DFT results

With HSE, we obtain for PmBr2F [R3m] (remark: 4f levels left out) a computed minimum direct energy gap of 4.94 eV.
With HSE, we obtain for Yb(IO3)3·2H2O [P-1, triclinic] a computed minimum direct energy gap of 4.44 eV.
With HSE, we obtain for (O2)Mn2F9 [C2/c, monoclinic] a computed minimum direct energy gap of 2.55 eV.
With HSE, we obtain for CsMnSe2 [C2/c, monoclinic] a computed minimum direct energy gap of 1.11 eV.
With r2SCAN+rVV10, we obtain for KTl2HoCl6 [R-3, rhombohedral] (remark: 4f levels left out) a computed minimum direct energy gap of 4.43 eV.
With r2SCAN+rVV10, we obtain for C3H10Br3HgN [P2_1/c, monoclinic] a computed minimum direct energy gap of 3.04 eV and a computed fundamental gap including spin–orbit effects of 2.97 eV.
Calculations on CsDySiS4 [P2_12_12_1, orthorhombic] with HSE (remark: 4f levels left out) yield a computed minimum direct energy gap of 3.95 eV.
With HSE, we obtain for Na5Tb4Si4O16F [I-4, tetragonal] (remark: 4f levels left out) a computed minimum direct energy gap of 6.67 eV.